First-principles data

We ran r2SCAN+rVV10//rev-vdW-DF2 on the reaction SiOH* → OH* + Si* on Ru(10-15) (remark: not checked against measurements) and found that its reaction energy (each species adsorbed separately) is -0.03 eV.

We ran ωB97M(2) with measured sublimation enthalpies and rev-vdW-DF2's formation energy of the solid on the reaction Rh(C2H4)2Cp(g) + AlI3(g) + 1/2 H2(g) → RhAl(s) + CpH(g) + 2 C2H4(g) + 3/2 I2(g) (remark: the same calculation in ωB97M-V missed its lab check) and found that its reaction enthalpy at 298 K is 1.49 eV.

When H2S* on m-HfO2(001) fluorinated with 7.6 bridging F per nm² (undissociated, 0.95 molecules/nm²) is calculated with ωB97M-V//r2SCAN+rVV10 (remark: not checked against measurements; one of several forms of this termination; the surface is metastable, as it has a lower form), the adsorption energy (negative if bound) is -0.90 eV.

When the reaction O-H* + HfCp2Cl2 → O-Hf(C5H5)2Cl* + HCl (HfCp2Cl2 = dichlorobis(cyclopentadienyl)hafnium) on Cu2O(100) with 5.6 bridging OH per nm² (a model of copper's native oxide) (1.43 nm² cell) is calculated with r2SCAN+rVV10 (remark: not checked against measurements), the reaction energy (from the separated reactants to the adsorbed products) is -0.75 eV, the reaction energy (from the separated reactants to the separated products) is -0.37 eV, the reaction energy (from the separated reactants to the separated products, with the surface annealed) is -0.55 eV and the desorption energy of the gaseous product is 0.38 eV.

We ran PBEsol ΔSCF on r2SCAN+rVV10 geometries on a surface Ta atom (bonded to 5 N, and to C of the adsorbate; 0.5 Å below the adsorbate-free surface's top heavy atom; one of 2 alike) beside reacted InMe3 (split into CH3In (on Ta) and 2 × CH3 (on Ta)) on bare cubic TaN(100), distorted (coverage 0.65 per nm²) (remark: its lab check passed, but had no case like this; the thin slab distorts; the surface is metastable, as it has a lower form; the slab is probably too thin, so it may be 0.4 eV off; other products may be lower) and found that its core-level Ta 4f7/2 binding-energy shift (relative to the substrate's own line) is -0.27 eV.

We ran DFT (r2SCAN) on an O atom (bonded to 1 In, 1 Ga and 1 Zn; 3.04 Å from the defect) at an O vacancy holding two H (charge 0; as two H on metals; the missing O was bonded to 2 In and 1 Zn; nearest metals In at 2.1 Å, In at 2.5 Å, Zn at 2.5 Å, Zn at 2.6 Å and Zn at 3.7 Å) in a-InGaZnO4 (low density, 4.75 g/cc) (remark: such values missed their lab check; a learned potential made the glass) and found that its quadrupole coupling C_Q of ¹⁷O is 5.65 MHz and its field-gradient asymmetry η is 0.17.

We ran PBE0-D3(BJ) on gaseous Zr(MeCp)(OEt)3 and found that its dipole moment is 1.32 D, its HOMO energy is -6.64 eV, its theoretical HOMO-LUMO gap is 6.41 eV, its zero-point energy is 845.0 kJ/mol, its standard entropy at 298 K is 638 J/(mol K) and its harmonic wavenumber of the strongest infrared band is 1193 cm-1.

When a single Ti adatom on Al(111) is calculated with r2SCAN+rVV10 (remark: this method missed its lab check on metal adatoms), the adsorption energy from the free atom (negative if bound) is -2.951 eV.

When a Si atom (bonded to N and 3 C) of intact adsorbed SiMe3(NMe2) on bare, unpassivated (110) GaAs (areal coverage of 0.74 per square nanometer) is calculated with PBEsol ΔSCF on r2SCAN+rVV10 geometries (remark: its lab check passed, but had no case like this), the core-level Si 2p3/2 binding energy (from the vacuum level of the adsorbate-free surface, calibrated to one measured line) is 106.20 eV.

We ran ωB97M-V//PBE0-D3(BJ) on the gas-phase reaction Si(CH2SiMe3)(NMe2)3 → Si(NMe2)3 + CH2SiMe3 and found that its bond dissociation enthalpy at 298 K is 400.8 kJ/mol, its Gibbs energy of reaction at 298 K and 1 bar is 329 kJ/mol, its Gibbs energy of reaction at 500 K and 1 bar is 281 kJ/mol and its Gibbs energy of reaction at 700 K and 1 bar is 232 kJ/mol.

When an aluminum–aluminum defect pair (Al_Si–Al_Si) in quartz (SiO2) in P3221 (charge -1, spin 1/2, about C1 symmetry, nucleus: Al with 4 O at 1.70 to 1.82 Å, part of the defect, 1.82 Å from the atom with the most spin) is calculated with r2SCAN on HSE06 geometries (remark: the isotropic part lacks core polarization), the isotropic ²⁷Al hyperfine coupling a is -26.0 MHz and the axial ²⁷Al hyperfine coupling b (A∥ = a + 2b) is 0.95 MHz.

When zinc-blende-type ZnO alloyed with Na and Ga at cation fractions of 25% and 25%, respectively (cell and ions relaxed to zero stress, single Zn24Na12Ga12O48 SQS cell) is calculated with DFT (PBEsol) (remark: not checked against measurements), the lattice constant a is 4.639 Å.

We ran DFT (r2SCAN) on the jump of one host W atom into a neighboring W vacancy in W5Si3 (tungsten silicide) in I4/mcm (W(4b) → W(4b) jump between equivalent sites, d = 2.47 Å, fractional displacement (0, 0, -0.5)) (remark: not checked against measurements) and found that its energy barrier is 3.00 eV.

We ran HSE06 ΔSCF on r2SCAN+rVV10 geometries on a surface O atom (bonded to Al, and to Hf of the adsorbate; level with the adsorbate-free surface's top heavy atom) beside the adsorbed product of the step O-H* + HfCl4 → O-HfCl3* + HCl on AlN(10-10) with coadsorbed OH and H, one on each first-layer Al and N atom, respectively (areal coverage of 1.08 per square nanometer) (remark: its lab check passed, but had no case like this; the surface is metastable, as it has a lower form; the product may have lower forms) and found that its core-level O 1s binding energy (from the vacuum level of the adsorbate-free surface, calibrated to one measured line) is 535.44 eV.

When La-substituted wurtzite Al0.75Sc0.25N (16.7% cation-site substitution) ((0001) film, -3% biaxial strain, one Al28Sc12La8N48 SQS) is calculated with r2SCAN+rVV10, the mean Born effective charge of Al (perpendicular to c) is 2.65 e, the mean Born effective charge of Al (along c) is 2.75 e, the mean Born effective charge of La (perpendicular to c) is 3.90 e, the mean Born effective charge of La (along c) is 4.01 e, the mean Born effective charge of Sc (perpendicular to c) is 3.16 e and the mean Born effective charge of Sc (along c) is 3.25 e.

When a tungsten-on-boron substitution (W_B) in hexagonal BN (best-case growth conditions for incorporation, μ_W = 0 eV and μ_B = -1.75 eV with the elemental standard states as zero) is calculated with r2SCAN+rVV10 with HSE06 band edges (remark: not converged with the cell's size; the defect may not keep this charge in a larger cell; an unsure finite-size correction; not checked against measurements), the formation energy with Fermi level at valence band top (charge -3) is 21.61 eV.

When monoclinic (P21/c) ZrO2 with Gd on 6.25% of the cation sites and compensating vacancies on 1.56% of the O sites (clamped to the polar phase's (001) plane at 0% biaxial strain, in its own lowest orientation, one quasi-random Zr30Gd2O63 cell) is calculated with r2SCAN+rVV10, the effective coordination number of Gd is 6.8, the mean bond length of Gd is 2.295 Å, the effective coordination number of Zr is 6.6, the mean bond length of Zr is 2.137 Å, the effective coordination number of O is 3.4 and the mean bond length of O is 2.143 Å.

We ran r2SCAN + a Boltzmann size-effect model on 211 MAX phase Ti2AlC ((10-11) single crystal, transport along [-12-10], fully diffuse surface scattering (p = 0)) (remark: not checked against measurements; its bulk resistivity comes from a calculation that missed its lab check) and found that its thin-film resistivity at 295 K (5 nm thick) is 23.5 μΩ cm, its thin-film resistivity at 295 K (10 nm thick) is 15.8 μΩ cm and its thin-film resistivity at 295 K (20 nm thick) is 11.8 μΩ cm.

When Br atom loss from gas-phase RuClBr3⁻ to give RuClBr2⁻ is calculated with ωB97M-V//ωB97X-D3(BJ) (remark: not checked against measurements; a ground state's spin is unsure), the dissociation energy at 0 K is 2.04 eV.

When the reaction CHCHC* → CCHC* + H* on Al-terminated Al3Ti(110) is calculated with rev-vdW-DF2, the C-H distance in the transition state (breaking bond) is 1.58 Å, the magnitude of the transition state's imaginary frequency (rigid slab) is 943 cm-1, the net Bader charge on the adsorbate in the transition state is -3.60 e and the zero-point correction to the forward barrier is -0.16 eV.

When intact In–O bond near the amorphous Al2O3/amorphous In3GaZn2O8 interface (3.3 Å into the amorphous In3GaZn2O8 from interface 2, total charge 0, reaction: In-O + H2 → In-H + H-O) is calculated with HISS (remark: one path at one site in one model; the bonds that change differ from those named; an end point may not be fully relaxed; the path dips below its end; not checked against measurements), the reaction energy (final less initial state) is -0.02 eV.

We ran DFT (PBEsol) on a pseudomorphic Ru monolayer on Ir(111) (remark: the added element's arrangement is assumed) and found that its work function is 5.30 eV.

When W_Ta in a-Ru50Ta50 (mean of the per-site values) is calculated with RPBE on r2SCAN geometries (remark: not checked against measurements; a learned potential made the glass; only 2 sites gave a value; sites were chosen for an easy hop of the host's atom), the barrier to hop into a neighbouring Ta vacancy is 1.27 eV.

We ran r2SCAN+rVV10 on the reaction O-[C3H9Si]* + Hf(NMe2)4 → O-Hf(NMe2)3* + [C3H9Si]NMe2 (Hf(NMe2)4 = tetrakis(dimethylamido)hafnium) at a full inhibitor layer of (dimethylamino)trimethylsilane (bound by SiMe3(NMe2) + H* → SiC3H9* + C2H7N; 2.0 per nm²), less one molecule per cell, on β-Si3N4(0001) surface terminated with 6.0 OH nm⁻² and 6.0 NH nm⁻² (1.50 nm² supercell) (remark: an unconfirmed saddle; the slab has a lower form) and found that its Bader charge of the reacting O atom at the transition state is -1.62 e, its Bader charge of the reacting Si atom at the transition state is 2.98 e, its Bader charge of the reacting Hf atom at the transition state is 2.39 e and its Bader charge of the reacting N atom at the transition state is -1.43 e.

When Mg-Sn co-doped wurtzite GaN with 4.17% Mg and 4.17% Sn on the cation sites (zero stress, single Ga44Mg2Sn2N48 SQS, monodomain state) is calculated with r2SCAN+rVV10 (remark: not checked against measurements), the elastic constant C11 is 349 GPa, the elastic constant C12 is 133 GPa, the elastic constant C13 is 98 GPa, the elastic constant C33 is 381 GPa and the elastic constant C44 is 92 GPa.

When an extra Pd atom in amorphous Ta36Si14N50 (relaxed from the largest voids, mean over sites) is calculated with PBEsol on r2SCAN geometries (remark: not checked against measurements; a learned potential made the glass; the glass settled further at some sites), the solution energy (against bulk Pd) is 0.22 eV.

When the loss of one H atom from adsorbed CH2CH to the Cu(111) surface, leaving CH2C* and H* is calculated with harmonic transition-state theory on rev-vdW-DF2 (remark: this method missed its lab check on barriers), the log10 of the forward rate constant in s⁻¹ (200 °C) is 4.3, the log10 of the forward rate constant in s⁻¹ (300 °C) is 5.8, the log10 of the forward rate constant in s⁻¹ (400 °C) is 6.9 and the log10 of the backward rate constant in s⁻¹ (300 °C, per site at unit coverages) is 7.4.

We ran rev-vdW-DF2//PBE0-D3(BJ) on the gas-phase reaction cyclo[C(CH2CH3)CH2CH2CH2CH2CH] → cyclo[C(CH2CH3)CH2CH2CH2CHCH] + H (remark: not checked against measurements) and found that its reaction enthalpy at 298 K is 335.8 kJ/mol.

We ran rev-vdW-DF2//r2SCAN+rVV10 on the reaction O(surface) + 2 HF(g) → 2 F(surface) + H2O(g) on initially clean monoclinic ZrO2(-111) with 0.8 × 10¹⁴ O atoms per cm² replaced, each by 2 F atoms (1.33 nm² surface cell) (remark: not checked against measurements) and found that its mean reaction energy (from zero up to this coverage) is -2.36 eV.

We ran RPBE+D4 on interstitial O at the coincidence interface of NiAl(110) with two sheets of graphene (one solute atom per 1.04 nm², matched at 9:20 surface cells, rotated by 30°, graphene strained by 0.8% and -1.2%) (remark: not checked against measurements; an idealized interface, with no sites tried inside the graphene) and found that its segregation energy from an interstitial site in bulk NiAl (negative if bound) (most stable site) is -2.66 eV.

When the reaction O-H* + HfI4 → O-HfI3* + HI on non-crystalline Ta2O5 with 4.7 surface OH groups per square nanometer (cell footprint 1.27 nm², gas pressure set to 10 Pa) is calculated with transition-state theory on HSE06-D3(BJ)//r2SCAN+rVV10 (remark: r2SCAN+rVV10 missed its lab check on sticking probabilities; includes a surface proton's move; one patch of a glass that a learned potential made; the slab has a lower form), the Arrhenius activation energy of the reaction from the adsorbed state (250 °C) is 0.75 eV and the log10 of the rate constant of the reaction from the adsorbed state in s⁻¹ (250 °C) is 4.3.

When Al2Y intermetallic in Fd-3m (at the r2SCAN equilibrium geometry) is calculated with DFT (r2SCAN), the ballistic conductance per area (across the (001) plane) is 0.421 ×10¹⁵ S/m², the ballistic conductance per area (across the (110) plane) is 0.429 ×10¹⁵ S/m² and the ballistic conductance per area (across the (111) plane) is 0.424 ×10¹⁵ S/m².